We ran SevenNet-l3i5 (machine-learned potential) on an In substitutional on Sn (InSn) in monoclinic SnGe6Se3Te4 (space group Cm) (1 in 4) and found that its energy of substitution is -0.01 eV.
When the (010) face of orthorhombic CsNa2F3 (space group Immm) (11.4 Å film) is calculated with HSE12s, the calculated E_g (direct) is 7.122 eV.
We ran HSE06 hybrid DFT on Al substituting for Hg in RbHgSbSe3 (space group P21/c) (1 in 4) (remark: doubtful: the k-mesh, or the interpolation on it, may be too coarse) and found that its energy of substitution is -0.93 eV.
We ran DFT (PBEsol) on the (010) face of monoclinic Y2NiGe (space group P21/m) (6.1 Å film) and found that its E_surf is 1.44 J m⁻².
We ran r2SCAN meta-GGA on a Sb substitutional on Sn (SbSn) in monoclinic Au3SnP7 (space group P21/m) (1 in 4) and found that its a is 6.337 Å, its b lattice parameter is 11.07 Å, its c-axis length is 6.466 Å, its mean distance between the dopant and its 6 nearest neighbours is 2.761 Å and its atomic volume change ΔΩ/Ω_0 is 0.464 %.
We ran MACE-MPA-0 (machine-learned potential) on a neutral S-on-Se antisite defect (SSe) (next to 4 Zn) in triclinic HgZn5S4Se2 (space group P1) (24-atom cell, from the pure elements) and found that its formation enthalpy is -0.07 eV.
We ran PBEsol+SOC on a Re substitutional on Si (ReSi) in hexagonal SiO2 (space group P6322) (25% Re) (remark: doubtful: differences from other cells or methods may come from unequal k-meshes, smearings or other settings) and found that its maximum local spin moment is 0.758 Bohr magnetons.
We ran DFT (PBEsol) on a neutral missing Ir atom (VIr) in tetragonal Ba2IrO4 (space group I4/mmm) (35-atom cell, from the pure elements) and found that its formation enthalpy is 0.59 eV.
When the (100) face of tetragonal ZrIn2Al (space group I4/mmm) (6.2 Å film) is calculated with HSE06 hybrid DFT, the density of states within about 0.2 eV of the Fermi energy is 0.504 states/eV per atom.
When rhombohedral Rh3Ga4 (space group R-3m) is calculated with r2SCAN+SOC, the density of states within about 0.4 eV of the Fermi energy is 0.414 states/eV per atom.
When a P substitutional on O (PO) (site 1 of 3) in monoclinic BiBO3 (space group P21/c) (1 in 24) is calculated with PBEsol+D3(BJ) (remark: doubtful: it includes the strain energy of another functional's geometry), the energy of substitution is 6.47 eV.
We ran DFT (PBEsol) on a neutral Co-on-La antisite defect (CoLa) in hexagonal LaCo (space group P63/mmc) (32-atom cell) (remark: doubtful: the cell, or its vacuum, may be too small for this result) and found that its net spin magnetic moment per cell is 8.396 Bohr magnetons.
When monoclinic Nb4Pd4Si3Ge (space group Pm) is calculated with DFT (PBEsol), the density of states within about 0.4 eV of the Fermi energy is 0.577 states/eV per atom and the mixing enthalpy with respect to Pnma NbPdSi and Pnma NbPdGe is -0.431 meV per atom.
We ran r2SCAN meta-GGA on the (11-20) surface of RbLuO2 (space group P63/mmc) (5.1 Å film) and found that its calculated E_g (direct) is 1.811 eV.
We ran r2SCAN meta-GGA on a Zn substitutional on Al (ZnAl) (site 2 of 2) in rhombohedral Ga2AlAs3 (space group R3) (1 in 4) and found that its energy of substitution is 1.20 eV.
When a Ru substitutional on vanadium (Ru_{V}) in scheelite-type YVO4 (1 in 4) is calculated with r2SCAN meta-GGA, the net spin magnetic moment per cell is 1 Bohr magnetons and the maximum local spin moment is 0.513 Bohr magnetons.